DFT results

| crystal | symmetry | case | functional | remark | result |
|---|---|---|---|---|---|
| Ti3RuPd4 | P4/mmm | - | PBEsol | - | bulk modulus B 197 GPa |
| Pb3S2Se | Immm | (100) surface, 4.2 Å film | optPBE-vdW | - | calculated min. direct gap 1.746 eV |
| triclinic NiV2F12 | P-1 | - | rVV10 | - | mean atomic volume 12.4 Å^3/atom |
| orthorhombic Ge3O4 | Pbam | (010) surface plane, 8.4-Å-thick slab | PBEsol | - | VBM depth below vacuum 5.97 eV |
| orthorhombic CaLaGaSi | Amm2 | point defect Sn_Si, 1 of 7 replaced | SevenNet-l3i5 (machine-learned potential) | - | energy of substitution -0.15 eV |
| trigonal ordered MoS0.5Te1.5 | P3m1 | point defect V_Mo^0 (site 4 of 4), 36-site supercell, all Δμ = 0 relative to the elemental phases | r²SCAN+rVV10 | - | defect formation enthalpy ΔH_f 3.50 eV |
| HfZr2S2Te3Se | Cm | - | TM | - | electronic DOS in a window of about ±0.4 eV centered on the Fermi energy 0.224 states/eV per atom |
| In3Al2AsSb4 | C2 | - | PBEsol | without LO-TO splitting | highest phonon wavenumber at q = 0 (without LO–TO splitting) 324 cm⁻¹ |
| Mg15Mn | P-6m2 | - | r2SCAN | - | cell length a 6.340 Å; cell parameter along the c axis 10.12 Å |
| orthorhombic MgCd2Zn3Te6 | Pmm2 | point defect V_Te^0 (site 4 of 6), 24-site supercell, all Δμ = 0 relative to the elemental phases | r2SCAN | - | defect formation enthalpy ΔH_f 3.35 eV |
| hexagonal In7Ag | P-6m2 | - | r2SCAN | doubtful: the cell and its end members may not have kept one structure | mixing energy relative to Ag and In in the P63/mmc structure 41.35 meV per atom |
| GeGaSbSe | - | Al substituting for Ge in a sheet, 1 in 9 | r²SCAN+D3(BJ)-ATM | - | calculated maximum gap around the Fermi energy 0.842 eV; calculated HOMO-LUMO gap 0.000 eV |